DFT results

FrHClBr (Pm), neutral Br vacancy, 32-atom cell
functional: r2SCAN meta-GGA
average outward displacement of the defect's nearest neighbors: -1.240 Å
largest atomic shift in the host crystal: 1.245 Å

hexagonal As2 Ca3 P1 (P-62m), neutral arsenic-on-phosphorus antisite defect (AsP), periodic cell with 36 atoms
functional: HSE06 hybrid DFT
calculated largest energy gap near the Fermi level: 0.475 eV
calculated E_gap (HOMO-LUMO): 0.475 eV

B2 TiRu (Pm-3m), tin dopant on a titanium site (SnTi), sublattice concentration 1/16
functional: GAM
density of states N(E) averaged over approximately EF ± 0.4 eV: 0.261 states/eV per atom

Ba2CaCr2O6 (I4/mmm), neutral Ba vacancy, 44-atom cell
functional: r2SCAN meta-GGA
average outward displacement of the defect's nearest neighbors: 0.079 Å
largest atomic shift in the host crystal: 0.159 Å

rhombohedral yttrium iron germanide (YFeGe₂) (R-3m), (11-20) slab, 8.0 Å thick layer
functional: DFT (PBEsol)
remark: not the ground state; doubtful
average nearest-neighbor distance: 2.512 Å
vertical distance between the film's topmost and bottommost nuclei: 6.302 Å
closest atom–atom distance: 2.385 Å

hexagonal Hf-Pt-In compound Hf₆PtIn₂ (P-62m), neutral interstitial boron atom (Bᵢ), 27-atom host supercell, chemical potentials taken from the elemental phases
functional: SevenNet-0 (machine-learned potential)
formation enthalpy: 0.0 eV

wurtzite cadmium telluride, germanium dopant on a tellurium site (GeTe), 25% Ge substitution
functional: r2SCAN meta-GGA
lattice parameter a: 4.498 Å
unit cell dimension c: 7.717 Å
relative change in volume per atom: -4.171 %

Co2Ni7PtPd2 (I4mm)
functional: r2SCAN meta-GGA
density of states N(E) averaged over approximately EF ± 0.4 eV: 1.097 states/eV per atom
spin polarization near the Fermi level: -72.11 %
largest atomic spin magnetic moment: 2.035 Bohr magnetons